When HfZr2Pd in P4/mmm is calculated with r²SCAN, the plasma energy is 3.89 eV, the vF,rms is 3.78 ×10⁵ m/s, the figure of merit ρ0λ is 13.0 ×10⁻¹⁶ Ω m², the smallest intraband plasma frequency is 3.66 eV, the maximum plasma energy ħω_p is 4.00 eV and the resistivity × MFP along the best axis is 12.6 ×10⁻¹⁶ Ω m².
We ran r²SCAN on Li2TiOsO6 in R3, no. 146 and found that its plasma energy is 1.69 eV, its vF,rms is 1.94 ×10⁵ m/s, its figure of merit ρ0λ is 35.0 ×10⁻¹⁶ Ω m², its smallest intraband plasma frequency is 1.35 eV, its maximum plasma energy ħω_p is 2.23 eV and its resistivity × MFP along the best axis is 21.0 ×10⁻¹⁶ Ω m².
We ran r²SCAN on Pd4Pt7In in P-1, no. 2 and found that its plasma energy is 3.77 eV, its vF,rms is 2.52 ×10⁵ m/s, its figure of merit ρ0λ is 10.6 ×10⁻¹⁶ Ω m², its smallest intraband plasma frequency is 3.38 eV, its maximum plasma energy ħω_p is 4.29 eV and its resistivity × MFP along the best axis is 8.55 ×10⁻¹⁶ Ω m².
When YScCu2As4 in P4mm, no. 99 is calculated with r²SCAN, the plasma energy is 5.19 eV, the vF,rms is 9.72 ×10⁵ m/s, the figure of merit ρ0λ is 20.0 ×10⁻¹⁶ Ω m², the smallest intraband plasma frequency is 1.38 eV, the maximum plasma energy ħω_p is 6.29 eV and the resistivity × MFP along the best axis is 13.8 ×10⁻¹⁶ Ω m².
When K3Li2F7 in P2/m, no. 10 is calculated with r²SCAN, the plasma energy is 1.32 eV, the vF,rms is 1.52 ×10⁵ m/s, the figure of merit ρ0λ is 48.9 ×10⁻¹⁶ Ω m², the smallest intraband plasma frequency is 0.02 eV, the maximum plasma energy ħω_p is 1.64 eV and the resistivity × MFP along the best axis is 32.1 ×10⁻¹⁶ Ω m².
We ran r²SCAN on Sr3RhZn2 in Pnma, no. 62 and found that its plasma energy is 2.02 eV, its vF,rms is 2.84 ×10⁵ m/s, its figure of merit ρ0λ is 37.1 ×10⁻¹⁶ Ω m², its smallest intraband plasma frequency is 1.46 eV, its maximum plasma energy ħω_p is 2.76 eV and its resistivity × MFP along the best axis is 22.3 ×10⁻¹⁶ Ω m².
When Y6GaTe3S2 in C2/m, no. 12 is calculated with r2SCAN+rVV10, the plasma energy is 3.52 eV, the vF,rms is 5.57 ×10⁵ m/s, the figure of merit ρ0λ is 22.8 ×10⁻¹⁶ Ω m², the smallest intraband plasma frequency is 2.36 eV, the maximum plasma energy ħω_p is 4.06 eV and the resistivity × MFP along the best axis is 16.9 ×10⁻¹⁶ Ω m².
When La2MgIrO6 in R-3, no. 148 is calculated with r²SCAN, the plasma energy is 0.49 eV, the vF,rms is 0.87 ×10⁵ m/s, the figure of merit ρ0λ is 191 ×10⁻¹⁶ Ω m², the smallest intraband plasma frequency is 0.47 eV, the maximum plasma energy ħω_p is 0.52 eV and the resistivity × MFP along the best axis is 171 ×10⁻¹⁶ Ω m².
When Cu4Au4Sn in I4/m is calculated with r²SCAN, the plasma energy is 6.42 eV, the vF,rms is 8.83 ×10⁵ m/s, the figure of merit ρ0λ is 11.4 ×10⁻¹⁶ Ω m², the smallest intraband plasma frequency is 5.93 eV, the maximum plasma energy ħω_p is 7.29 eV and the resistivity × MFP along the best axis is 9.43 ×10⁻¹⁶ Ω m².
When Mn2C in P-31m, no. 162 is calculated with r²SCAN, the plasma energy is 3.39 eV, the vF,rms is 2.84 ×10⁵ m/s, the figure of merit ρ0λ is 15.0 ×10⁻¹⁶ Ω m², the smallest intraband plasma frequency is 3.13 eV, the maximum plasma energy ħω_p is 3.85 eV and the resistivity × MFP along the best axis is 11.9 ×10⁻¹⁶ Ω m².
When Ca2Pt6Ge in C2/m, no. 12 is calculated with r²SCAN, the plasma energy is 3.47 eV, the vF,rms is 4.95 ×10⁵ m/s, the figure of merit ρ0λ is 21.3 ×10⁻¹⁶ Ω m², the smallest intraband plasma frequency is 2.64 eV, the maximum plasma energy ħω_p is 4.04 eV and the resistivity × MFP along the best axis is 16.4 ×10⁻¹⁶ Ω m².
We ran r²SCAN on Ca3PtSn3 in C2/m, no. 12 and found that its plasma energy is 2.94 eV, its vF,rms is 5.54 ×10⁵ m/s, its figure of merit ρ0λ is 33.5 ×10⁻¹⁶ Ω m², its smallest intraband plasma frequency is 1.93 eV, its maximum plasma energy ħω_p is 4.09 eV and its resistivity × MFP along the best axis is 18.2 ×10⁻¹⁶ Ω m².
We ran r²SCAN on BaRh2Sb2 in P4/nmm, no. 129 and found that its plasma energy is 3.86 eV, its vF,rms is 4.55 ×10⁵ m/s, its figure of merit ρ0λ is 15.6 ×10⁻¹⁶ Ω m², its smallest intraband plasma frequency is 2.27 eV, its maximum plasma energy ħω_p is 4.45 eV and its resistivity × MFP along the best axis is 11.5 ×10⁻¹⁶ Ω m².
When Y6SnP2S3 in C2/m, no. 12 is calculated with r²SCAN, the plasma energy is 3.73 eV, the vF,rms is 6.36 ×10⁵ m/s, the figure of merit ρ0λ is 24.2 ×10⁻¹⁶ Ω m², the smallest intraband plasma frequency is 3.49 eV, the maximum plasma energy ħω_p is 3.92 eV and the resistivity × MFP along the best axis is 22.6 ×10⁻¹⁶ Ω m².
We ran r²SCAN on Au4Ga in Cmmm, no. 65 and found that its plasma energy is 7.43 eV, its vF,rms is 10.8 ×10⁵ m/s, its figure of merit ρ0λ is 11.0 ×10⁻¹⁶ Ω m², its smallest intraband plasma frequency is 7.10 eV, its maximum plasma energy ħω_p is 7.64 eV and its resistivity × MFP along the best axis is 10.6 ×10⁻¹⁶ Ω m².
When La2PdZrS5 in Cmc21, no. 36 is calculated with r²SCAN, the plasma energy is 0.52 eV, the vF,rms is 1.97 ×10⁵ m/s, the figure of merit ρ0λ is 380 ×10⁻¹⁶ Ω m², the smallest intraband plasma frequency is 0.34 eV, the maximum plasma energy ħω_p is 0.67 eV and the resistivity × MFP along the best axis is 243 ×10⁻¹⁶ Ω m².
When Sc3Hf4N8 in C2/m, no. 12 is calculated with r²SCAN, the plasma energy is 3.84 eV, the vF,rms is 7.88 ×10⁵ m/s, the figure of merit ρ0λ is 26.6 ×10⁻¹⁶ Ω m², the smallest intraband plasma frequency is 3.53 eV, the maximum plasma energy ħω_p is 4.13 eV and the resistivity × MFP along the best axis is 23.4 ×10⁻¹⁶ Ω m².
We ran r²SCAN on Mg6Ag10Zn in P-31m, no. 162 and found that its plasma energy is 6.78 eV, its vF,rms is 10.1 ×10⁵ m/s, its figure of merit ρ0λ is 11.6 ×10⁻¹⁶ Ω m², its smallest intraband plasma frequency is 6.77 eV, its maximum plasma energy ħω_p is 6.78 eV and its resistivity × MFP along the best axis is 11.4 ×10⁻¹⁶ Ω m².
When CaMgAg in Pnma, no. 62 is calculated with r²SCAN, the plasma energy is 4.72 eV, the vF,rms is 6.43 ×10⁵ m/s, the figure of merit ρ0λ is 15.3 ×10⁻¹⁶ Ω m², the smallest intraband plasma frequency is 4.30 eV, the maximum plasma energy ħω_p is 5.13 eV and the resistivity × MFP along the best axis is 12.9 ×10⁻¹⁶ Ω m².
When Sr2ZnSi in Amm2, no. 38 is calculated with r²SCAN, the plasma energy is 1.95 eV, the vF,rms is 3.48 ×10⁵ m/s, the figure of merit ρ0λ is 46.1 ×10⁻¹⁶ Ω m², the smallest intraband plasma frequency is 1.89 eV, the maximum plasma energy ħω_p is 2.03 eV and the resistivity × MFP along the best axis is 42.3 ×10⁻¹⁶ Ω m².
When BaNi2Si2 in P4/nmm is calculated with r²SCAN, the plasma energy is 4.60 eV, the vF,rms is 5.76 ×10⁵ m/s, the figure of merit ρ0λ is 13.9 ×10⁻¹⁶ Ω m², the smallest intraband plasma frequency is 2.11 eV, the maximum plasma energy ħω_p is 5.43 eV and the resistivity × MFP along the best axis is 10.0 ×10⁻¹⁶ Ω m².
We ran r²SCAN on Fe2CoSi in P4mm, no. 99 and found that its plasma energy is 3.52 eV, its vF,rms is 4.31 ×10⁵ m/s, its figure of merit ρ0λ is 17.8 ×10⁻¹⁶ Ω m², its smallest intraband plasma frequency is 0.78 eV, its maximum plasma energy ħω_p is 4.27 eV and its resistivity × MFP along the best axis is 12.1 ×10⁻¹⁶ Ω m².
When Cr3P in I-4 is calculated with r²SCAN, the plasma energy is 0.61 eV, the vF,rms is 0.98 ×10⁵ m/s, the figure of merit ρ0λ is 135 ×10⁻¹⁶ Ω m², the smallest intraband plasma frequency is 0.56 eV, the maximum plasma energy ħω_p is 0.64 eV and the resistivity × MFP along the best axis is 126 ×10⁻¹⁶ Ω m².
We ran r²SCAN on Mg2TiPt9 in P4/mmm and found that its plasma energy is 4.78 eV, its vF,rms is 4.15 ×10⁵ m/s, its figure of merit ρ0λ is 9.74 ×10⁻¹⁶ Ω m², its smallest intraband plasma frequency is 4.26 eV, its maximum plasma energy ħω_p is 5.02 eV and its resistivity × MFP along the best axis is 8.84 ×10⁻¹⁶ Ω m².